Simulation summary

Ta₅WTiC₇ (R3m) by DFT (PBEsol) → c33 572.1 GPa, c44 264.8 GPa, polycrystalline Poisson's ratio ν (Hill average) 0.228
Ti₂Au₂C (R3̄m), (101̄1) surface, film thickness 10.5 Å by mBEEF → density of states within about 0.2 eV of the Fermi energy 0.524 states/eV per atom
In₆P₄AsSb (C2), neutral In interstitial (Inᵢ), pure-element reservoirs, 36-atom supercell by HSE06 hybrid DFT (remark: doubtful: it includes the strain energy of another functional's geometry) → formation energy E_f 3.2 eV
Cr2TeO6 (P42/mnm), (001) surface, 18.3 Å film by DFT (PBEsol) → calculated bandgap energy 0.0 eV
Pd₈Zn₂Sb (C2/m), (110) surface, film thickness 3.9 Å by r2SCAN meta-GGA (remark: doubtful) → density of states within about 0.2 eV of the Fermi energy 0.477 states/eV per atom
Zr₃C₂O (C2/m) by HISS → density of states within about 0.4 eV of the Fermi energy 0.213 states/eV per atom
Hf3Pt2Se10 (C2/m), sheet, 1 layer by r2SCAN+D3(BJ)+SOC → electron affinity 4.6 eV
Mn₃Ge (I4/mmm), substitutional Ni on the Mn site (Ni_Mn) (site 1 of 2), 1 in every 24 substituted by DFT (PBEsol) → ΔE_sub 0.1 eV
AlIrCo4 (F-43m) by DFT (PBEsol) → density of states within about 0.4 eV of the Fermi energy 1.233 states/eV per atom, spin polarization near the Fermi level -58.78 %, largest on-site spin moment 1.547 μ_B
IrAg₂Zn₈ (Immm), substitutional Au on the Ag site (Au_Ag), 1 in every 8 substituted by r2SCAN+SOC (remark: doubtful: it includes the strain energy of another functional's geometry) → ΔE_sub -0.7 eV
Be₂GeSiP₄ (I4̄) by OFR2 → average volume per atom 17 Å3/atom
ordered Hg₀.₆Zn₀.₄Te (Imm2) by PET-OMAD-S (machine-learned potential) (remark: without LO-TO splitting) → maximum zone-center phonon frequency (no LO-TO splitting) 179 cm^-1
Au4Al (I4/m), (001) surface, 9.5 Å film by HSE06 hybrid DFT (remark: doubtful: it includes the strain energy of another functional's geometry) → specific surface energy 1.2 J/m2
Ba₂PdPtS₁₂ (P1̄) by r2SCAN-L → calculated bandgap energy 1.3 eV
CaTlTeI, substitutional S on the I site (S_I) in a sheet, 1 in every 9 substituted by HSE06 hybrid DFT → calculated widest DOS gap near the Fermi level EF 2.211 eV, calculated ε(lowest unoccupied) − ε(highest occupied) 0.700 eV, total spin magnetic moment of the cell 1 μ_B, largest on-site spin moment 0.587 μ_B
Cu₅Zn₂Al (I4/mmm) by PET-MAD-S 1.6 (machine-learned potential) → lowest optical-branch frequency at the BZ center (negative for an imaginary mode) 131.1 cm^-1
MgPdGa (P-62m) by DFT (PBEsol) → average volume per atom 16 Å3/atom
La₅GaAl₂ (I4/mcm), neutral Ga vacancy defect (Vac_Ga), supercell of 32 atoms by r2SCAN+SOC → density of states within about 0.4 eV of the Fermi energy 0.950 states/eV per atom
RbKMg₆Cd₂P₆ (Fmm2) by DFT-LDA (remark: doubtful) → directionally averaged hole effective mass (harmonic mean) 0.537 m0
Cu2ZnSiS4 (Pmn21), Sb substituting for Zn, 1 in 4 by HSE06 hybrid DFT → calculated widest DOS gap near the Fermi level EF 1.085 eV, calculated ε(lowest unoccupied) − ε(highest occupied) 1.085 eV, total spin magnetic moment of the cell 1 μ_B, largest on-site spin moment 0.324 μ_B [expt.: undoped Cu2ZnSiS4 (orthorhombic, wurtzite-derived, Pmn21): band gap = 3.04 eV]
In₃Al₃GaP₂As₅ (Cm) by r2SCAN meta-GGA → bulk modulus B 70 GPa
Zr3Au2Zn4 (C2/m), (001) surface, 7.0 Å film by HISS → work function 4.1 eV
Be₃Cd₁₂As₂Se₁₃ (I4̄), two solute atoms far from each other by r2SCAN+D4 (remark: doubtful: the moment doesn't fit the electron count, so bands are partly filled on this k-mesh) → total spin magnetic moment of the cell 1.849 μ_B, largest on-site spin moment 0.280 μ_B
InGaZnO₄ (Cmcm), substitutional H on the O site (H_O) (3-fold site), x_H = 4.17% by r2SCAN meta-GGA → unit-cell edge length a 5.799 angstrom, unit-cell parameter b 9.054 angstrom, unit-cell edge length c 6.410 angstrom, average distance from the dopant site to its 3 nearest neighbors 2.050 angstrom, relative change in volume per atom 0.935 %
Sr₂Zn₃O₅, thin (010)-oriented layer, about 8 Å thick, orientation given in the ordered crystal's axes, with magnesium in place of the outermost zinc by r2SCAN meta-GGA → calculated minimum vertical band gap 2.460 eV
Cs₂MgBrCl₃ (Immm) by revPBE0 → bulk modulus B 14 GPa
VSnS₄ (Imma), (110) surface, film thickness 7.4 Å by r2SCAN+rVV10 (remark: doubtful) → total magnetic moment per atom 0.1 μB/atom
ZrRhPdAu (Pmmm), neutral Au vacancy defect (Vac_Au), supercell of 32 atoms by OFR2 (remark: doubtful: the average over energy may be far from the value at the Fermi level itself, and can even change the other way) → density of states within about 0.4 eV of the Fermi energy 0.154 states/eV per atom
Ag₁₇Cu₃ (P1), substitutional Cd on the Ag site (Cd_Ag) (site 13 of 17), 1 in every 34 substituted by r2SCAN+rVV10 → density of states within about 0.4 eV of the Fermi energy 0.244 states/eV per atom
Mg₂CdZnSe₄ (Cm), (010) surface, film thickness 4.2 Å by HISS → electron affinity 3.1 eV
NiCuAl₃ (R3m), (112̄0) surface, film thickness 6.9 Å by mBEEF (remark: doubtful: it includes the strain energy of another functional's geometry) → specific surface energy 1.4 J/m2
PbSnSSe (Cm), (010) surface, film thickness 4.2 Å by HSE06 hybrid DFT → calculated minimum vertical band gap 1.972 eV